Computed values

According to DFT (r2SCAN), a C vacancy near the interface of SiO2 on 4H-SiC(11-20) (0.8 Å into the 4H-SiC from interface 2, at a site bonded to 1 O + 3 Si) (remark: one site in one model; a metastable level in HSE06; the defect moves or rebonds away from this site; includes a wider rearrangement of the stack; the same calculation in HSE06 missed its lab check) has a transition level above valence band of 4H-SiC (+1/0) of 1.71 eV.